Crystal, Space group, System, Theory, Remark, Result
molybdenum disilicide, No. 139, migration of the Li interstitial, r2SCAN, not checked against measurements, "in-plane migration barrier, (001) plane 2.00 eV; migration energy for three-dimensional diffusion 3.12 eV"
Cl at the (11-21)[1-100] symmetric tilt grain boundary in hcp Ru, -, 1.19 solutes per nm² of boundary, PBEsol, the same calculation in r2SCAN missed its lab check, "impurity segregation energy at its preferred segregation site, relative to its preferred site in bulk ruthenium (negative if bound) -1.13 eV"
Os2Al3, I4/mmm, r2SCAN structure, PBEsol, -, "product of bulk resistivity and electron mean free path for current along a, with constant mean free path 11.7 ×10⁻¹⁶ Ω m²; (ρ₀λ)_c, constant mean free path 39.2 ×10⁻¹⁶ Ω m²; resistivity × mean free path (constant MFP, based on direction-averaged conductivity) 15.3 ×10⁻¹⁶ Ω m²"
α-cristobalite SiO2(101) slab with single (Q3) silanols at a coverage of 4.9 nm⁻², -, "C atom (in C4H11HfO3; bonded to 2 H, O and C; one of 2 alike) of the adsorbed product of the step O-Hf(OEt)3* + H2O → O-Hf(OH)(OEt)2* + EtOH (earlier: Hf(OEt)4 monomer binds at O-H and loses OEt as EtOH), adsorption density 0.61 nm⁻²", HSE06 ΔSCF on r2SCAN+rVV10 geometries, not checked against measurements; the product may have lower forms, "core-level C 1s binding-energy shift (relative to C bonded to 2 H, O and C in gaseous Hf(OEt)4) -0.05 eV"
a 4-atom Re cluster on monolayer WSe2, -, "lowest form found, unreacted with the surface", r2SCAN+rVV10, this method missed its lab check; rests on an intact structure that is metastable against reacting with the surface, "energy gain per atom on clustering of isolated adatoms (positive if clustering is favourable) 2.93 eV; adatom detachment energy (one atom, final state an isolated adatom) 4.29 eV; fragmentation energy, N → 2 + 2 atoms, both fragments adsorbed 4.39 eV"
reaction in which HO2⁻ in water oxidizes the silicon–silicon bond of the Si model cluster SiH2(OH)-Si(OH)3, -, multistep oxidation in 1 M etchant with 3 extra explicit solvent waters, ωB97M-V/SMD//B3LYP-D4, this method missed its lab check, "ΔG‡(25 °C, largest rise from reactants or any earlier minimum) 32.9 kJ/mol; base-10 logarithm of the per-bond Eyring rate in s⁻¹ at 25 °C and an etchant concentration of 1 mol L⁻¹ 7.0"
pair of neutral Mo and Bi atoms in vacuum, -, lowest-energy electronic state found, scalar-relativistic r2SCAN, -, E(HOMO) at a distance of 0.9 Å -4.13 eV; E(HOMO) at a distance of 1 Å -4.19 eV; E(HOMO) at a distance of 1.1 Å -4.17 eV; E(HOMO) at a distance of 1.2 Å -4.11 eV; E(HOMO) at a distance of 1.3 Å -4.08 eV; E(HOMO) at a distance of 1.4 Å -3.55 eV
elementary step CH3Br* → CH3* + Br* at the N/Ti-terminated (100) surface of TiN, -, -, harmonic transition-state theory on RPBE//rev-vdW-DF2, -, base-10 logarithm of the per-site reverse rate constant in s⁻¹ at 300 °C and unit coverages -3.5; base-10 logarithm of the reactive sticking coefficient at 300 °C -5.5
oxidation of In(OH)2(H2O)-AsH2 (cluster representation of InAs) at its In–As bond by the aqueous H2O2/H3O⁺ system, -, "+3 explicit H2O, [preassociated etchant] = 1 M, stepwise oxidation", ωB97M-V/SMD//B3LYP-D4, this method missed its lab check; includes the metal's uptake of water; the metal may hold too few waters, "Gibbs free energy of the reactant complex relative to the separated reactants at 25 °C -57.3 kJ/mol; Gibbs energy of the first intermediate relative to the separated reactants (with the bond whole and no new group other than water on the metal after the oxidant has split, 25 °C) -300.6 kJ/mol; Gibbs free energy of TS2 (2 H transfers) relative to the separated reactants at 25 °C -293.9 kJ/mol; Gibbs energy of the second intermediate relative to the separated reactants (with the bond whole and no new group other than water on the metal after the oxidant has split, 25 °C) -321.6 kJ/mol; ΔG(isolated reactants → TS3) at 25 °C with the In-O bond forming in TS3 -308.4 kJ/mol; Gibbs energy of the third intermediate relative to the separated reactants (with the bond whole and a new group other than water on the metal after the oxidant has split, 25 °C) -323.0 kJ/mol"
"hydroxylated hexagonal La2O3(0001), with 10.0 OH per nm²", -, "surface O atom (bonded to H and 2 La, and to Hf of the adsorbate; donating an H bond to O; 0.1 Å above the adsorbate-free surface's top heavy atom; one of 2 alike) beside the adsorbed product of the step O-H* + HfCl4 → O-HfCl3* + HCl, coverage 0.83 per nm²", r2SCAN ΔSCF on r2SCAN+rVV10 geometries, "its lab check passed, but had no case like this; one of several forms of this termination; the surface is metastable, as it has a lower form; the substrate's O line converged slowly; the product may have lower forms; a little less sure, as it converged slowly", O 1s relative binding energy (substrate line set to zero) 2.68 eV; core-hole screening contribution to the O 1s BE shift relative to the substrate signal 1.21 eV
amorphous indium gallium zinc oxide with an atomic ratio of In:Ga:Zn = 5:1:6, -, "Zn atom (bonded to 4 O; 2.88 Å from the defect) at an O vacancy holding two H (charge +2; as one H on metal and a hydroxyl; the missing O was bonded to 2 In and 1 Ga; nearest metals Ga at 1.7 Å, In at 2.1 Å, Zn at 3.2 Å, In at 3.3 Å and Zn at 3.4 Å)", HSE06 on r2SCAN geometries, such values missed their lab check; a learned potential made the glass, C_Q(⁶⁷Zn) 11.4 MHz
Mo(OH)Cl4* dissociation to MoOCl4* + H* at the (321) surface of molybdenum, -, -, rev-vdW-DF2, this method missed its lab check, forward activation barrier from the adsorbed reactant 0.82 eV